Simulation summary

Compound & Symmetry & Functional & ⟨ε$_2$^inter⟩ (800–2500 nm) \\
\hline
LaHfNi$_2$Si$_2$ & P$\bar{3}$m1, No. 164 & r²SCAN & 21 \\
Rh$_2$FeIn & P4/mmm, No. 123 & r²SCAN & 28 \\